DFT results

The (11-20) surface of BiGaTeO6 (P312) (ending in 2 O over O) was studied in DFT (r2SCAN), where its vertical relaxation of surface oxygen (negative towards the centre of the slab) equals -0.02 Å.